Within r²SCAN-D4//ωB97X-D3(BJ), NbBr5 + AlH(CH3)2 → NbHBr4 + Al(CH3)2Br (gas-phase ligand exchange) (remark: not checked against measurements) is found to have a reaction enthalpy at 298 K of -68.8 kJ/mol.
Within r²SCAN-D4//PBE0-D3(BJ), the gas-phase reaction Ta(NtBu)(OtBu)3 → Ta(NtBu)(OH)(OtBu)2 + Me2C=CH2 (remark: not checked against measurements) is found to have a reaction enthalpy at 298 K of 78.0 kJ/mol.